DFT results

[r2SCAN] Gd2MgGe2 (P4/mbm, #127): free-carrier plasma energy without interband screening = 2.07 eV, lowest plasmon excitation energy = 14.60 eV, solar absorptance of an opaque sample = 54 %, visible light transmission (VLT) through a 10 nm film = 24 %, average imaginary part of the interband relative permittivity (800–2500 nm) = 17
[r2SCAN] Ca3Pd2P3 (Cmcm, #63): free-carrier plasma energy without interband screening = 2.71 eV, lowest bare plasma energy over all polarisations = 1.65 eV, lowest plasmon excitation energy = 15.43 eV, solar absorptance of an opaque sample = 62 %, visible light transmission (VLT) through a 10 nm film = 42 %, width of the energy range where the principal components of Re ε differ in sign = 0.57 eV
[r2SCAN] Hf4AlC2O (P-6m2): free-carrier plasma energy without interband screening = 3.02 eV, lowest bare plasma energy over all polarisations = 2.07 eV, lowest plasmon excitation energy = 17.67 eV, solar absorptance of an opaque sample = 48 %, visible light transmission (VLT) through a 10 nm film = 27 %, width of the energy range where the principal components of Re ε differ in sign = 0.00 eV
[r2SCAN] HfPt2Ag (I4/mmm): free-carrier plasma energy without interband screening = 4.92 eV, lowest bare plasma energy over all polarisations = 4.22 eV, lowest plasmon excitation energy = 13.26 eV, interband threshold energy E_ib = 0.87 eV, solar absorptance of an opaque sample = 47 %, visible light transmission (VLT) through a 10 nm film = 20 %
[r2SCAN] ScMg4Zn7 (P3m1, #156): free-carrier plasma energy without interband screening = 4.19 eV, lowest bare plasma energy over all polarisations = 3.93 eV, lowest plasmon excitation energy = 12.30 eV, −ε_1/ε_2 at 633 nm = 0.53, solar absorptance of an opaque sample = 27 %, visible light transmission (VLT) through a 10 nm film = 13 %
[r2SCAN] Mn2Pd6B (P4/mmm, #123): free-carrier plasma energy without interband screening = 3.95 eV, lowest bare plasma energy over all polarisations = 3.72 eV, −ε_1/ε_2 at 633 nm = 0.28, solar absorptance of an opaque sample = 39 %, visible light transmission (VLT) through a 10 nm film = 19 %, width of the energy range where the principal components of Re ε differ in sign = 0.00 eV
[r2SCAN] Mn3Sn (Fm-3m, #225): free-carrier plasma energy without interband screening = 3.21 eV, lowest plasmon excitation energy = 14.30 eV, solar absorptance of an opaque sample = 50 %, visible light transmission (VLT) through a 10 nm film = 32 %, average imaginary part of the interband relative permittivity (800–2500 nm) = 26
[r2SCAN] Y8PSe4S3 (R-3m, #166): free-carrier plasma energy without interband screening = 3.76 eV, lowest bare plasma energy over all polarisations = 2.90 eV, lowest plasmon excitation energy = 2.57 eV, energy width of the transparent range above the plasmon = 0.00 eV, −ε_1/ε_2 at 633 nm = 1.1, solar absorptance of an opaque sample = 41 %
[r2SCAN] Ag2ZnGa (Imm2): free-carrier plasma energy without interband screening = 8.10 eV, lowest bare plasma energy over all polarisations = 8.03 eV, lowest plasmon excitation energy = 11.61 eV, −ε_1/ε_2 at 633 nm = 0.69, solar absorptance of an opaque sample = 22 %, visible light transmission (VLT) through a 10 nm film = 17 %
[r2SCAN] Ta6MoPt (I4/mmm, #139): free-carrier plasma energy without interband screening = 4.78 eV, lowest bare plasma energy over all polarisations = 4.02 eV, lowest plasmon excitation energy = 22.98 eV, −ε_1/ε_2 at 633 nm = 0.10, solar absorptance of an opaque sample = 36 %, visible light transmission (VLT) through a 10 nm film = 18 %
[r2SCAN] Ti2CoPd (P4/mmm, #123): free-carrier plasma energy without interband screening = 4.06 eV, lowest bare plasma energy over all polarisations = 2.45 eV, lowest plasmon excitation energy = 13.55 eV, solar absorptance of an opaque sample = 44 %, visible light transmission (VLT) through a 10 nm film = 32 %, width of the energy range where the principal components of Re ε differ in sign = 0.00 eV
[r2SCAN] Fe4Ni3Si (Immm): free-carrier plasma energy without interband screening = 5.19 eV, lowest bare plasma energy over all polarisations = 4.61 eV, lowest plasmon excitation energy = 17.77 eV, −ε_1/ε_2 at 633 nm = 0.19, solar absorptance of an opaque sample = 37 %, visible light transmission (VLT) through a 10 nm film = 21 %
[r2SCAN] Mo12Al3Si (Pmmm, #47): free-carrier plasma energy without interband screening = 4.37 eV, lowest bare plasma energy over all polarisations = 4.07 eV, lowest plasmon excitation energy = 21.76 eV, solar absorptance of an opaque sample = 38 %, visible light transmission (VLT) through a 10 nm film = 13 %, width of the energy range where the principal components of Re ε differ in sign = 0.00 eV
[r2SCAN] Y8GaGe5 (I-4, #82): free-carrier plasma energy without interband screening = 1.84 eV, lowest bare plasma energy over all polarisations = 1.66 eV, lowest plasmon excitation energy = 14.61 eV, solar absorptance of an opaque sample = 52 %, visible light transmission (VLT) through a 10 nm film = 32 %, width of the energy range where the principal components of Re ε differ in sign = 0.00 eV
[r2SCAN] FeRh4ZnAl2 (P4/mmm, #123): free-carrier plasma energy without interband screening = 4.41 eV, lowest bare plasma energy over all polarisations = 4.14 eV, lowest plasmon excitation energy = 19.68 eV, solar absorptance of an opaque sample = 45 %, visible light transmission (VLT) through a 10 nm film = 19 %, width of the energy range where the principal components of Re ε differ in sign = 0.00 eV
[r²SCAN+rVV10] IrS4 (P21/c): free-carrier plasma energy without interband screening = 2.61 eV, lowest bare plasma energy over all polarisations = 1.35 eV, solar absorptance of an opaque sample = 66 %, visible light transmission (VLT) through a 10 nm film = 49 %, average imaginary part of the interband relative permittivity (800–2500 nm) = 10
[r2SCAN] Mg2Ni3Sb (R-3m, #166): free-carrier plasma energy without interband screening = 4.67 eV, lowest bare plasma energy over all polarisations = 3.36 eV, lowest plasmon excitation energy = 16.24 eV, −ε_1/ε_2 at 633 nm = 0.48, solar absorptance of an opaque sample = 39 %, visible light transmission (VLT) through a 10 nm film = 34 %
[r2SCAN] MgCuSn2P4 (I-4, #82): free-carrier plasma energy without interband screening = 3.09 eV, lowest bare plasma energy over all polarisations = 2.97 eV, lowest plasmon excitation energy = 16.00 eV, solar absorptance of an opaque sample = 66 %, visible light transmission (VLT) through a 10 nm film = 50 %, width of the energy range where the principal components of Re ε differ in sign = 0.00 eV
[r2SCAN] NaHg6Tl (P4/mmm, #123): free-carrier plasma energy without interband screening = 4.96 eV, lowest bare plasma energy over all polarisations = 4.84 eV, lowest plasmon excitation energy = 7.50 eV, solar absorptance of an opaque sample = 35 %, visible light transmission (VLT) through a 10 nm film = 25 %, width of the energy range where the principal components of Re ε differ in sign = 0.00 eV
[r2SCAN] ZrAu2Zn6 (C2/m, #12): free-carrier plasma energy without interband screening = 4.50 eV, lowest bare plasma energy over all polarisations = 3.57 eV, lowest plasmon excitation energy = 12.71 eV, −ε_1/ε_2 at 633 nm = 0.12, solar absorptance of an opaque sample = 37 %, visible light transmission (VLT) through a 10 nm film = 16 %
[r2SCAN] Ni6SnSb (Pmm2, #25): free-carrier plasma energy without interband screening = 4.75 eV, lowest bare plasma energy over all polarisations = 3.91 eV, lowest plasmon excitation energy = 17.16 eV, −ε_1/ε_2 at 633 nm = 0.39, solar absorptance of an opaque sample = 40 %, visible light transmission (VLT) through a 10 nm film = 34 %
[r2SCAN] FeNiAl2 (P4/mmm): free-carrier plasma energy without interband screening = 2.36 eV, −ε_1/ε_2 at 633 nm = 0.23, solar absorptance of an opaque sample = 43 %, visible light transmission (VLT) through a 10 nm film = 31 %, average imaginary part of the interband relative permittivity (800–2500 nm) = 51
[r2SCAN] Ti6Sb2P (P-62m, #189): free-carrier plasma energy without interband screening = 1.94 eV, lowest bare plasma energy over all polarisations = 1.77 eV, lowest plasmon excitation energy = 18.44 eV, −ε_1/ε_2 at 633 nm = 0.32, solar absorptance of an opaque sample = 43 %, visible light transmission (VLT) through a 10 nm film = 30 %
[r2SCAN] La12Ni6Sb (Im-3): free-carrier plasma energy without interband screening = 1.91 eV, lowest plasmon excitation energy = 10.84 eV, −ε_1/ε_2 at 633 nm = 0.19, solar absorptance of an opaque sample = 40 %, visible light transmission (VLT) through a 10 nm film = 29 %, average imaginary part of the interband relative permittivity (800–2500 nm) = 43